DFT results

When a neutral Ir vacancy (site 1 of 3) in Ta3Ir5 (Cmmm) (32-atom cell) is calculated with GGA-PBEsol, the density of states within about 0.4 eV of the Fermi energy is 0.701 states/eV per atom.